Calculated properties

Formula	Symmetry	Theory	Result
Mn2Al3Si2	Cm	SevenNet-0 (machine-learned potential)	shear modulus (Hill average) 55.34 GPa; Young's modulus (Hill average) 146.9 GPa; Poisson's ratio (Hill average) 0.328; longitudinal speed of sound in a polycrystal 6.943 km/s; transverse speed of sound in a polycrystal 3.516 km/s; elastic Debye temperature 497.9 K
orthorhombic Cu1 Rh1 Ti1	#63	PET-OMat-S (machine-learned potential)	shear modulus (Hill average) 44.52 GPa; Young's modulus (Hill average) 122.0 GPa; highest zone-centre vibration of the computed cell 260.0 cm⁻¹; Poisson's ratio (Hill average) 0.370; longitudinal speed of sound in a polycrystal 5.123 km/s; transverse speed of sound in a polycrystal 2.324 km/s
tetragonal O4 Sr5	#87	SevenNet-0 (machine-learned potential)	shear modulus (Hill average) 31.69 GPa; Young's modulus (Hill average) 79.86 GPa; elastic constant C11 93.09 GPa; elastic constant C12 34.39 GPa; elastic constant C13 34.43 GPa; elastic constant C33 107.7 GPa
monoclinic Lu1 S6 Sc1 Y2	#12	PET-OMat-S (machine-learned potential)	shear modulus (Hill average) 39.10 GPa; Young's modulus (Hill average) 99.84 GPa; highest zone-centre vibration of the computed cell 336.2 cm⁻¹; energy of mixing from YLuS3 and YScS3 in the Cmcm structure -2.015 meV/atom; Poisson's ratio (Hill average) 0.277; longitudinal speed of sound in a polycrystal 5.285 km/s
orthorhombic Al6 Fe5	#71	PET-OMat-S (machine-learned potential)	shear modulus (Hill average) 69.20 GPa; Young's modulus (Hill average) 177.9 GPa; Poisson's ratio (Hill average) 0.285; longitudinal speed of sound in a polycrystal 6.688 km/s; transverse speed of sound in a polycrystal 3.665 km/s; elastic Debye temperature 518.4 K
cubic Al1 Cu1 Pt1	#216	PET-OMat-S (machine-learned potential)	shear modulus (Hill average) 10.62 GPa; Young's modulus (Hill average) 31.01 GPa; elastic constant C11 145.6 GPa; elastic constant C12 123.6 GPa; elastic constant C44 10.37 GPa; Poisson's ratio (Hill average) 0.461
Cr5Al	Cmmm	SevenNet-l3i5 (machine-learned potential)	shear modulus (Hill average) 52.70 GPa; Young's modulus (Hill average) 144.8 GPa; Poisson's ratio (Hill average) 0.374; longitudinal speed of sound in a polycrystal 6.333 km/s; transverse speed of sound in a polycrystal 2.844 km/s; elastic Debye temperature 415.0 K
ZnInSiN3	Cc	PET-MAD-S 1.6 (machine-learned potential)	shear modulus (Hill average) 90.34 GPa; Young's modulus (Hill average) 231.5 GPa; Poisson's ratio (Hill average) 0.281; longitudinal speed of sound in a polycrystal 7.118 km/s; transverse speed of sound in a polycrystal 3.928 km/s; elastic Debye temperature 571.9 K
half-Heusler NaCdAs	-	LDA	shear modulus (Hill average) 29.63 GPa; Young's modulus (Hill average) 74.64 GPa; elastic constant C11 90.54 GPa; elastic constant C12 32.35 GPa; elastic constant C44 29.99 GPa; Poisson's ratio (Hill average) 0.260
orthorhombic Ge1 Te2 Y3	#71	PET-OMat-S (machine-learned potential)	shear modulus (Hill average) 32.43 GPa; Young's modulus (Hill average) 82.27 GPa; Poisson's ratio (Hill average) 0.269; longitudinal speed of sound in a polycrystal 4.196 km/s; transverse speed of sound in a polycrystal 2.360 km/s; elastic Debye temperature 256.7 K
tetragonal Ga1 Ir2 W1	#123	PET-OMAD-S (machine-learned potential)	shear modulus (Hill average) 130.7 GPa; Young's modulus (Hill average) 336.9 GPa; elastic constant C11 502.5 GPa; elastic constant C12 137.9 GPa; elastic constant C13 187.8 GPa; elastic constant C33 374.2 GPa
CsRbMgMnF6	Pmmm	SevenNet-0+D3(BJ) (machine-learned potential)	shear modulus (Hill average) 31.79 GPa; Young's modulus (Hill average) 81.17 GPa; highest zone-centre vibration of the computed cell 400.5 cm⁻¹; energy of mixing from Rb2MgMnF6 and Cs2MgMnF6 in the P4/mmm structure 0.779 meV/atom; Poisson's ratio (Hill average) 0.277; longitudinal speed of sound in a polycrystal 4.801 km/s
tetragonal Ag1 Mo1 Pt2	#123	PET-MAD-S 1.6 (machine-learned potential)	shear modulus (Hill average) 78.84 GPa; Young's modulus (Hill average) 203.2 GPa; elastic constant C11 292.6 GPa; elastic constant C12 59.36 GPa; elastic constant C13 126.5 GPa; elastic constant C33 232.9 GPa
trigonal Cd6 Se5 Te1	#157	bond-order (force field)	shear modulus (Hill average) 15.09 GPa; Young's modulus (Hill average) 40.55 GPa; elastic constant C11 64.09 GPa; elastic constant C12 33.12 GPa; elastic constant C13 30.49 GPa; elastic constant C33 72.98 GPa
LiSrZnF6	P312	PET-MAD-S 1.6 (machine-learned potential)	shear modulus (Hill average) 25.90 GPa; Young's modulus (Hill average) 67.49 GPa; elastic constant C11 88.57 GPa; elastic constant C12 40.69 GPa; elastic constant C13 40.76 GPa; elastic constant C33 91.96 GPa
RuSbP	Pmn21	SevenNet-0 (machine-learned potential)	shear modulus (Hill average) 33.35 GPa; Young's modulus (Hill average) 91.23 GPa; Poisson's ratio (Hill average) 0.368; longitudinal speed of sound in a polycrystal 4.565 km/s; transverse speed of sound in a polycrystal 2.087 km/s; elastic Debye temperature 265.5 K
rhombohedral As2 Ba1 Na4	#166	PET-OMAD-S+D3(BJ) (machine-learned potential)	shear modulus (Hill average) 20.21 GPa; Young's modulus (Hill average) 49.65 GPa; elastic constant C11 67.93 GPa; elastic constant C12 18.19 GPa; elastic constant C13 15.49 GPa; elastic constant C33 45.50 GPa
tetragonal Cd1 Hg1 Mg1 S4 Zn1	#82	PET-OMAD-S (machine-learned potential)	shear modulus (Hill average) 20.16 GPa; Young's modulus (Hill average) 54.56 GPa; highest zone-centre vibration of the computed cell 350.3 cm⁻¹; energy of mixing from MgCdHg2S4 and MgCdZn2S4 in the I-42m structure -2.819 meV/atom; Poisson's ratio (Hill average) 0.353; longitudinal speed of sound in a polycrystal 4.287 km/s
YScCr2O8	I-4m2	PET-OMat-S (machine-learned potential)	shear modulus (Hill average) 48.11 GPa; Young's modulus (Hill average) 128.2 GPa; elastic constant C11 202.0 GPa; elastic constant C12 63.92 GPa; elastic constant C13 88.98 GPa; elastic constant C33 284.0 GPa
orthorhombic Be1 Cd1 P4 Si2	#40	PET-OMat-S (machine-learned potential)	shear modulus (Hill average) 37.69 GPa; Young's modulus (Hill average) 96.44 GPa; highest zone-centre vibration of the computed cell 614.6 cm⁻¹; Poisson's ratio (Hill average) 0.279; longitudinal speed of sound in a polycrystal 6.195 km/s; transverse speed of sound in a polycrystal 3.427 km/s
tetragonal Al1 Cd1 Cu1 Hg1 Se4	#82	PBEsol	shear modulus (Hill average) 20.57 GPa; Young's modulus (Hill average) 55.50 GPa; elastic constant C11 78.76 GPa; elastic constant C12 52.95 GPa; elastic constant C13 53.12 GPa; elastic constant C33 75.66 GPa
monoclinic Hg3 Se4 Zn1	#8	MACE-MPA-0 (machine-learned potential)	shear modulus (Hill average) 13.80 GPa; Young's modulus (Hill average) 37.32 GPa; highest zone-centre vibration of the computed cell 171.8 cm⁻¹; energy of mixing from ZnSe and HgSe in the P63mc structure 19.07 meV/atom; Poisson's ratio (Hill average) 0.352; longitudinal speed of sound in a polycrystal 2.935 km/s
rhombohedral Ba1 La1 Te2	#166	MACE-MPA-0 (machine-learned potential)	shear modulus (Hill average) 22.90 GPa; Young's modulus (Hill average) 58.13 GPa; elastic constant C11 71.51 GPa; elastic constant C12 21.72 GPa; elastic constant C13 33.59 GPa; elastic constant C33 57.45 GPa
hexagonal Al3 Cu1 Ni2 Y3	#189	MACE-MPA-0 (machine-learned potential)	shear modulus (Hill average) 41.65 GPa; Young's modulus (Hill average) 107.1 GPa; elastic constant C11 131.4 GPa; elastic constant C12 51.28 GPa; elastic constant C13 69.08 GPa; elastic constant C33 108.6 GPa